Computed values

- scandium titanium oxide (Sc<sub>2</sub>Ti<sub>2</sub>O<sub>7</sub>) (C2/m, monoclinic): evGW0@PBEsol theoretical minimum direct band gap 6.598 eV
- titanium selenide (Ti<sub>2</sub>Se<sub>3</sub>) (R-3c, rhombohedral), biaxially strained by -0.5% in the (0001) plane: LAK electronic DOS in a window of about ±0.2 eV centered on the Fermi energy 0.578 states/eV per atom
- BSiGeP (Cc, monoclinic): PBEsol compression modulus 115 GPa
- Sn<sub>2</sub>As<sub>2</sub>Te<sub>5</sub> (P-3m1, trigonal), biaxially strained by -1% in the (0001) plane: HSE06 theoretical minimum direct band gap 0.321 eV
- InGa5Se5S (Cm): r²SCAN+D3(BJ) theoretical minimum direct band gap 1.399 eV
- Ca<sub>2</sub>CuO<sub>2</sub>Br (R-3m, rhombohedral), with the lattice vectors of Ca<sub>2</sub>CuO<sub>2</sub>Cl: M06 theoretical energy band gap 5.21 eV
- Ga<sub>3</sub>AlP<sub>3</sub>N (Pmm2, orthorhombic): r²SCAN theoretical density 4.072 g cm⁻³, average nearest-neighbour interatomic distance 2.166 Å, unit-cell edge length a 3.655 Å, cell length b 7.428 Å, c lattice constant 5.152 Å, average distance between N and its 4 nearest neighbours 2.029 Å
- tin silicide (SnSi<sub>3</sub>) (P-3m1, trigonal), uniaxial strain ∥ [0001]: +4.5%: PET-OMAD-S (machine-learned potential) isotropic average of the lattice thermal conductivity tensor at 300 K 33.39 W/(m K), lattice thermal conductivity perpendicular to the c axis at 300 K 39.72 W/(m K), κ<sub>L</sub> along the c axis at 300 K 20.74 W/(m K), orientation-averaged phonon thermal conductivity at 300 K for isotopically pure material 37.23 W/(m K)